Simulation summary

| Formula | Symmetry | Case | Theory | Remark | Result |
|---|---|---|---|---|---|
| AgCuAl2S4 | I-42m | Mg on Cu's site, in the growth that favours it most | r2SCAN with HSE06 band edges | further charges may be stable | formation energy with the Fermi level at midgap 0.69 eV |
| Br2Hg3Te2 (100) surface | I2_13 | outermost layer half a plane of Br, subsurface half a plane of Hg, half a plane of Br and Hg, from the bulk band edges | HSE06 | - | ionisation energy 7.00 eV |
| K(H2SO4)(HSO4) | P21/c | (010) surface, ending in O over half a plane of S2O4, H, H, O and HO, from the bulk band edges | HSE06 | - | conduction band minimum below the vacuum level 1.90 eV |
| rock salt GeSe (100) surface | Fm-3m | outermost layer GeSe, subsurface GeSe | r2SCAN | - | Ge surface-atom displacement along the outward normal, referenced to the slab center -0.06 angstrom; Se surface-atom displacement along the outward normal, referenced to the slab center 0.06 angstrom |
| Al2CS | I-42d | N on S's site, in the growth that favours it most | r2SCAN with HSE06 band edges | further charges may be stable | formation energy (charge 0, Fermi level at VBM) 3.02 eV; formation energy (charge -1, Fermi level at VBM) 3.57 eV |
| ordered Ga0.25Al0.75N | Pm | Ho atom occupying a Ga lattice site (HoGa), optimal growth conditions for forming the defect | r2SCAN with HSE06 band edges | - | formation energy with the Fermi level at midgap 1.94 eV |
| GaInO4Zn | R3m | Nb atom occupying a Ga lattice site (NbGa) | r2SCAN with HSE06 band edges | further charges may be stable | transition level ε(2+/1+) measured from the VBM 2.62 eV; transition level ε(2+/1+) measured down from the CBM 0.39 eV |
| PbTiO3 | C2/c | interstitial Pb, in the growth that favours it most | r2SCAN with HSE06 band edges | further charges may be stable | formation energy (charge +4, Fermi level at VBM) -4.58 eV; formation energy (charge +2, Fermi level at VBM) -3.24 eV; formation energy (charge +1, Fermi level at VBM) -0.94 eV; formation energy (charge 0, Fermi level at VBM) 1.83 eV; formation energy (charge -1, Fermi level at VBM) 5.47 eV; formation energy (charge -2, Fermi level at VBM) 8.07 eV |
| zinc blende Si0.5Ge0.5 | - | defect pair of an As atom occupying a Si lattice site and a Sn atom occupying a Ge lattice site (AsSi–SnGe), modeled as an ordered alloy | HSE06 | As_Si–Sn_Ge(+1) can rearrange into a lower defect | μ_spin(q = +1) 0 μB |
| BiRhS | P2_13 | Br atom occupying a S lattice site (BrS) | DD-RSH-CAM | further charges may be stable | transition level ε(1+/0) measured from the VBM 0.76 eV; transition level ε(1+/0) measured down from the CBM 0.00 eV |
| InS | Pnnm | self-trapped electron | r2SCAN | no self-trapped carrier was found | energy gain upon self-trapping 0.00 eV |
| Sr3Cu2Fe2O5S2 | I4/mmm | (101) surface, ending in S over Cu, from the bulk band edges | HSE06 | - | ionisation energy 4.09 eV |